Crystal	Space group	Method	Formation energy from the elements [eV per atom]
Fe1 O6 Si2 Sr1	I4/m	r²SCAN+U	-2.88
Mo15 S19	P63/m	DFT-r2SCAN	-0.75
Ir2AsO5	P2/m	r²SCAN+rVV10	-0.92
Fe2 Li2 O9 Ru2	P-3c1	DFT-r2SCAN	-1.53
Al4 Co2 Fe1	R-3m	DFT-r2SCAN	-0.33
ZrV2O5	Pmc21	r²SCAN+U	-2.90
Co3 Hf1	Cmcm	DFT-r2SCAN	-0.09
Ni1 O6 Y3	P21/c	r²SCAN+U	-3.11